DFT results

Task: estimate the HSE06 hybrid DFT result for Al4Nb2Y in I4/mmm, tetragonal.
Answer: DOS within ~0.2 eV of EF 0.338 states/eV per atom, Hill-averaged shear modulus GH 87.48 GPa, modulus of elasticity (Hill average) 211.9 GPa, C11 217.0 GPa, C12 91.10 GPa and C13 59.42 GPa

Q: What does HSE06 hybrid DFT give for Y3AsS in P21/m (on the lattice of Sc3AsS)?
A: The DOS within ~0.2 eV of EF is 0.446 states/eV per atom.

Task: estimate the WC result for MgRh5P in P4/mmm.
Answer: DOS within ~0.2 eV of EF 0.840 states/eV per atom

Task: estimate the r2SCAN meta-GGA result for Co2BeSi in P4/mmm, tetragonal.
Answer: DOS within ~0.2 eV of EF 0.386 states/eV per atom, mean magnitude of the group velocity on the Fermi surface 2.549 10⁵ m/s, Hill-averaged shear modulus GH 138.9 GPa, modulus of elasticity (Hill average) 349.1 GPa, C11 370.1 GPa and C12 194.2 GPa

Task: estimate the DFT (PBEsol) result for Al2Ni2LaMg in P-3m1, trigonal (fixed MgLaNi2Ga2 cell).
Answer: DOS within ~0.2 eV of EF 0.671 states/eV per atom

Task: estimate the r2SCAN meta-GGA result for U3Si2C2 in I4/mmm, tetragonal.
Answer: DOS within ~0.2 eV of EF 1.294 states/eV per atom, electron spin polarization in an energy window around EF 65.09 % and highest spin magnetic moment among all atomic sites 1.878 Bohr magnetons

Q: What does PBEsol+SOC give for Ti2WO6 in P-31m, trigonal?
A: The DOS within ~0.2 eV of EF is 0.530 states/eV per atom, the highest spin magnetic moment among all atomic sites is 0.707 Bohr magnetons and the maximum on-site orbital magnetic moment (absolute value) is 0.232 Bohr magnetons.

Task: estimate the HSE06 hybrid DFT result for B1 CdTe (under biaxial strain of -0.75% in the (110) plane).
Answer: DOS within ~0.2 eV of EF 0.319 states/eV per atom, mean magnitude of the group velocity on the Fermi surface 5.223 10⁵ m/s, strain energy 1.043 meV per atom and mean biaxial stress (tension positive) -0.668 GPa